{"compound": "Bi monomer at an A step (square microfacet) on Pt(111)", "method": "r²SCAN+rVV10", "remark": "this method missed its lab check on metal adatoms; the slab's magnetism may be an artefact", "ΔE_ads at the bottom of the step, from the free atom (negative for exothermic adsorption) [eV]": -5.207}
{"compound": "Zr adatom at a close-packed W(110) step", "method": "PBEsol", "remark": "the same calculation in r2SCAN+rVV10 missed its lab check on metal adatoms", "ΔE_ads at the bottom of the step, from the free atom (negative for exothermic adsorption) [eV]": -7.966}